DFT-r2SCAN gives a Si dangling bond (backed by three Si, a model of the Pb1 centre) with added CH3 near the interface of SiO2 on Si(001) (0.7 Å into the Si from interface 2) (remark: one site in one model; the site was built around H, so may be tight; a lower structure may be missing; not checked against measurements) a CH3 binding energy (positive = bound) vs. the free radical, charge state 0 before and after of 2.82 eV, a binding energy (positive if bound) relative to a free CH3 radical (Fermi level at the VBM of Si) of 2.82 eV, a binding energy (positive if bound) relative to a free CH3 radical (Fermi level at mid-gap of Si) of 2.82 eV and a binding energy (positive if bound) relative to a free CH3 radical (Fermi level at the CBM of Si) of 2.75 eV.